{"compound": "rhombohedral CBiO3", "space_group": "R-3m", "method": "HSE06+D3", "lattice parameter a [Å]": 5.049, "lattice parameter c [Å]": 18.82, "calculated density [g/cm3]": 6.450, "average nearest-neighbor distance ⟨d_NN⟩ [Å]": 1.530}